Simulation summary

## amorphous Ga-Zn oxide (Ga:Zn = 1:2), O atom (neighbours Ga at 1.89 Å (which has 4 O), Ga at 1.92 Å (4 O), Zn at 2.04 Å (4 O), Zn at 2.06 Å (4 O)), defect-free, quenched sample 3, 1 eV broadening, energy scale calibrated to ZnO's measured peak
LAK with a full core hole on r2SCAN geometries results
remark: not checked against measurements; a learned potential made the glass
peak photoabsorption cross section in the single-peaked O K-edge spectrum: 1.47 Mb

## α-cristobalite SiO2(101) with 4.9 NH2 per nm², Br atom (no bond to the surface; accepting 2 H bonds from N) of reacted HBr (split into Br (with no bond to the surface) and H (on N)), coverage 0.61 per nm²
PBEsol ΔSCF on r2SCAN+rVV10 geometries results
remark: not checked against measurements; one of several forms of this termination; the surface is metastable, as it has a lower form; other products may be lower
EB(Br 3d5/2) − EB(Br 3d5/2, Br bonded to H in HBr gas): -5.82 eV

## amorphous Hf2Si2O5N2, reaction Si-O + HBr → Si-Br + H-O of one molecule with one Si-O bond, at one 1.6 Å bond picked for a low transition state and for a low product, with the attacked Si bonded to 3 O and 1 N, and the leaving O to 1 Si and 1 Hf at an angle of 137° to the bond
r2SCAN on r2SCAN+rVV10 geometries results
remark: not checked against measurements; a learned potential made the glass; other bonds change too; the search is unsure in glasses with a metal
pre-reactive complex energy relative to the separated reactants (free molecule and empty glass): 0.85 eV

## uncovered (101̄0) face of ZnO in the wurtzite structure, reaction AlMe3 → AlMe2* + Me* (dissociative adsorption), surface supercell of 1.34 nm²
r2SCAN+rVV10 results
zero-point vibrational contribution to the activation energy out of the adsorbed precursor state: -0.02 eV
difference in zero-point energy between the transition state and the separated reactants: -0.01 eV
ΔE_ZPE of adsorption, prior to reaction: 0.01 eV
ΔZPE of reaction (separated reactants → product): 0.00 eV

## MoP [P6̄m2], cadmium interstitial migration
PBEsol on r2SCAN geometries results
remark: not checked against measurements
in-plane migration barrier, (001) plane: 1.21 eV
activation energy for migration in three dimensions: 2.36 eV
highest saddle-point energy along the Cd diffusion path relative to bulk Cd: 9.07 eV
true interstitial energy above the ground-state configuration on a host lattice site: 1.00 eV
diffusion barrier between interstitial sites, excluding paths that rest on a host atom's site: 1.36 eV

## 4H-SiC, magnesium–silicon defect pair (Mg_Si–Si_C), lowest-energy configuration for each charge state
HSE06 results
remark: not checked against measurements
E_f(strained) − E_f(unstrained) for q = -1 at EF = E_VBM, hydrostatic ΔV/V0 = -1.5%: 440 meV
E_f(strained) − E_f(unstrained) for q = -1 at EF = E_VBM, hydrostatic ΔV/V0 = +1.5%: -434 meV
formation energy at -2% (001) biaxial strain relative to the unstrained crystal, charge state -1, Fermi level at the valence band maximum: 1340 meV
formation energy at +2% (001) biaxial strain relative to the unstrained crystal, charge state -1, Fermi level at the valence band maximum: -1468 meV
ΔE_form (-1% strain, uniaxial stress ∥ [100], q = -1, EF at VBM, most stable orientation): 206 meV
ΔE_form (+1% strain, uniaxial stress ∥ [100], q = -1, EF at VBM, most stable orientation): -316 meV

## H loss from adsorbed AlH(CH₃)₂ to give Al(CH₃)₂* and H* on the Al/Ni termination of NiAl(110) after preadsorption of 7.5 Cl atoms nm⁻², A = 0.94 nm²
harmonic transition-state theory on rev-vdW-DF2 results
remark: this method missed its lab check on clean surfaces' barriers; the saddle has no imaginary mode on a rigid slab; the saddle is mainly another motion than the bond's breaking
log10 of the reactive uptake coefficient at 300 °C, excluding site blocking by the layer: 0.0

## amorphous Ga₂O₃, O vacancy holding one H (charge 0; as H on metal; the missing O was bonded to 3 Ga; nearest metals Ga at 1.7 Å, Ga at 2.5 Å, Ga at 2.7 Å, Ga at 3.2 Å and Ga at 3.7 Å)
LAK on r2SCAN geometries results
remark: not checked against measurements; a learned potential made the glass; this form is never the stable one in HSE06
square root of the second central moment of the full EPR spectrum due to In, Ga and H hyperfine interactions: 199.0 mT
square root of the second central moment of the full EPR spectrum due to In, Ga and H hyperfine interactions without the nucleus contributing most: 4.4 mT
spin PR (fraction of the ~180-atom supercell): 0.017

## hexagonal La₂O₃ [P3̄m1], lanthanum-site zinc (Zn_La), charge 0, spin 1/2, about Cs symmetry, nucleus: La with 7 O at 2.34 to 2.80 Å, 2.8 Å from the atom with the most spin, mean of 2 alike
r2SCAN on HSE06 geometries results
remark: a lower, rearranged state exists
site spin magnetisation (Voronoi-cell integration): -0.006 electrons

## interstitial O in amorphous In-Ga-Zn oxide (In:Ga:Zn = 3:1:1), at a site where it rests at charge 0 as a peroxide ion, with O bonded to Zn at 1.97 Å, Ga at 2.04 Å, and O bonded to In at 2.09 Å, In at 2.19 Å
DD-PBE0 results
remark: a learned potential made the glass; not checked against measurements, and a related check on crystals missed; a single hole may be bound too weakly; one site in one model; includes a lasting rearrangement of the glass
trap depth Ec − Et (0/−): 0.02 eV

## amorphous In-Ga-Zn oxide (In:Ga:Zn = 5:1:6), O atom (neighbours Zn at 1.90 Å (which has 3 O), Zn at 1.91 Å (3 O), Zn at 1.98 Å (5 O), In at 2.23 Å (5 O); 3.08 Å from the defect) at an O vacancy (charge +2; the missing O was bonded to 4 Zn; nearest metals Zn at 2.5 Å, Zn at 2.6 Å, Zn at 2.6 Å, Zn at 2.9 Å and Zn at 3.0 Å)
LAK ΔSCF on r2SCAN geometries results
remark: not checked against measurements; a learned potential made the glass; without the cell's charged background, about 0.2 eV higher per unit of positive charge
XPS chemical shift ΔEb of the O 1s level relative to its mean in the defect-free film: 0.58 eV

## interstitial O near the interface of SiO2 on Si3N4, 1.5 Å into the amorphous Si3N4 from interface 2, bonded to 3 Si at charge +2, bonded to 2 Si at charge -2
HSE06 results
remark: one site in one model; the defect moves or rebonds away from this site; its depth differs with its charge; this method missed its lab check
Et − Ev (0/-2), a-Si₃N₄: 2.00 eV
separation between the amorphous Si₃N₄ conduction-band edge and the 0/-2 trap level, EC − Et: 2.45 eV
Et − Ev (0/-2), a-SiO₂: 4.33 eV
separation between the amorphous SiO₂ conduction-band edge and the 0/-2 trap level, EC − Et: 3.14 eV

## the aqueous cleavage of the Si-O bond of Si(OH)2F-OSi(OH)3 (a cluster model of SiO2) by water, 2 further explicit waters, in pure water, associative path
ωB97M-V/SMD//B3LYP-D4 results
remark: this method missed its lab check
electronic energy change from the isolated reactants to intermediate 3 (adduct): -18.1 kJ/mol
relative electronic energy of TS4 (Si–O bond breaking, separated reactants set to zero): -15.8 kJ/mol
electronic energy of the product complex relative to the isolated reactants: -47.7 kJ/mol

## GaAs, arsenic–gallium defect pair (As_Ga–Ga_As), charge -1, spin 1/2, about C3v symmetry, nucleus: Ga with 4 As at 2.45 to 2.46 Å, 6.11 Å from the atom with the most spin, mean of 6 alike
HSE06 results
remark: this charge is never the stable one; the isotropic part lacks core polarization
isotropic hyperfine parameter a(⁶⁹Ga): 66.6 MHz
anisotropic part (A∥ − a_iso)/2 of the ⁶⁹Ga hyperfine interaction: 1.65 MHz

## bare Ta(110), ordered monolayer of the phosphonic acid C18H39O3P (R-PO(OH)2 → RPO3* + H2, R = octadecyl), 4.35 molecules per nm², 1 per cell
BEEF-vdW on rev-vdW-DF2 geometries results
remark: not checked against measurements
ΔE_rxn per molecule (vs uncoated surface + gas, negative if favourable): -4.82 eV
work function Φ of the uncoated substrate: 5.01 eV

## additional rhodium atom in the amorphous Si₂N₂O matrix, defect charge 0, ensemble average over cells
r2SCAN results
remark: not checked against measurements; a learned potential made the glass; the guest binds to a flaw of the glass in some cells; a lower path may be missing
activation barrier for moving 10 Å from the ground-state site: 2.42 eV

## rutile TiO2 [P42/mnm], vanadium (V, which isn't a vacancy) on Ti's site, charge -1, spin 1, about D2h symmetry, nucleus: O with 2 Ti at 1.89 to 1.92 Å and 1 V at 2.01 Å, 2.01 Å from the atom with the most spin, mean of 4 alike
DD-PBE0 on HSE06 geometries results
isotropic ¹⁷O HFCC: 3.12 MHz
¹⁷O dipolar hyperfine coupling T (A∥ = a_iso + 2T): -1.05 MHz
nuclear quadrupole coupling constant of ¹⁷O: 1.45 MHz
site spin magnetisation (Voronoi-cell integration): 0.018 electrons

## dimerized (100) surface of Si₀.₅Ge₀.₅ with (2×1) periodicity and one chlorine atom adsorbed on each dimer atom, C atom (in C8H24HfN4; bonded to 3 H and N; C-N 1.44 Å; one of 6 alike) of reacted Hf(NMe2)4 (turned into C8H24ClHfN4 (with Cl from the slab, on Si)), θ = 0.82 nm⁻²
r2SCAN on r2SCAN+rVV10 geometries results
remark: one random arrangement of the alloy; other products may be lower
atoms-in-molecules (AIM) charge on C in the ground state: 0.42 e
final-state partial charge on C from Bader analysis, including the charge of the core hole: -0.71 e
extra electrons in the adsorbate's Bader volumes with the core hole relative to the ground state (overestimate of charge transfer): 0.12
spread of initial-state C 1s binding-energy shifts over like sites (maximum minus minimum): 0.55 eV

## elementary step *Zn(C₂H₅)₂F + *RhF₅ → *Rh(C₂H₅)F₅ + *Zn(C₂H₅)F on the Rh(111) surface
harmonic transition-state theory on optB88-vdW//rev-vdW-DF2 results
remark: the same calculation in rev-vdW-DF2 missed its lab check on barriers; only an estimate, as no saddle converged; a reactant or product has no intact minimum; further bonds break past the saddle
log10 of the site-normalized backward rate constant in s⁻¹ at unit coverages, 300 °C: 7.7

## cubic Y₂O₃, yttrium-site zirconium (Zr_Y), charge 0, spin 1/2, on the Y site with 6 O at a mean 2.28 Å, about C3 symmetry, nucleus: Y with 6 O at 2.25 to 2.33 Å, 3.52 Å from the atom with the most spin, mean of 3 alike
HSE06 results
remark: hardly checked against measurements for such a metal; the isotropic part lacks core polarization
smallest-magnitude principal component of A(⁸⁹Y): -3.93 MHz
⁸⁹Y hyperfine A-tensor eigenvalue of second-largest magnitude: -4.17 MHz
largest-magnitude principal value of the ⁸⁹Y hyperfine tensor: -4.35 MHz

## gaseous Zn(nPr), name: propylzinc
binary-encounter-Bethe (BEB) theory on G0W0 levels//ωB97X-D3(BJ) results
remark: not checked against measurements
total ionisation cross section σ_ion for 8 eV electrons: 0.178 Å²
total ionisation cross section σ_ion for 10 eV electrons: 0.571 Å²
total ionisation cross section σ_ion for 12 eV electrons: 1.13 Å²
total ionisation cross section σ_ion for 15 eV electrons: 2.54 Å²
total ionisation cross section σ_ion for 20 eV electrons: 5.17 Å²
total ionisation cross section σ_ion for 30 eV electrons: 8.90 Å²

## AuAl₂ [Fm3̄m], sodium diffusion by exchange with a vacancy, substitutional on the Al site, paired with V_Al
optB86b-vdW on r2SCAN geometries results
remark: not checked against measurements
impurity–vacancy binding energy (positive if attractive): 0.24 eV

## SiO2 on the polar faces of 4H-SiC, O atom (bonded to 2 Si at 1.60 to 1.76 Å with an angle of 116°; 2.9 Å from the defect's centre; 0.4 Å into the amorphous SiO2 from the interface at the C face (000-1) of 4H-SiC) at a Si vacancy (charge -1; spin moment 1 μB; 1.4 Å into the 4H-SiC from the interface at the C face (000-1) of 4H-SiC) in a stack
HSE06 results
remark: one small model of the interface; atoms move off their sites
ground-state IAO charge of O: -0.95 e

## bixbyite In₂O₃ [Ia3̄], indium-site technetium (Tc_In), charge +3, spin 1/2, on the In site with 6 O at a mean 2.19 Å, about C2 symmetry, nucleus: In with 5 O at 2.12 to 2.18 Å, 3.49 Å from the atom with the most spin, mean of 2 alike
HSE06 results
remark: the isotropic part lacks core polarization
¹¹⁵In isotropic hyperfine constant: 32.4 MHz
axial hyperfine parameter b for indium-115 (with A∥ = a + 2b): 1.11 MHz